Calculated properties

[r²SCAN] monoclinic Ni5Pt2 (space group C2/c): plasma energy = 4.68 eV, Fermi-surface rms average of v_F = 3.18 ×10⁵ m/s, ρ_0 × λ = 9.65 ×10⁻¹⁶ Ω m², lowest free-carrier plasma energy = 4.56 eV, ħω_p (max) = 4.84 eV, product of resistivity and electron mean free path along the most favourable axis = 8.83 ×10⁻¹⁶ Ω m²
[r²SCAN] orthorhombic CuMnCrSe4 (space group Imma): formation energy = -0.69 eV per atom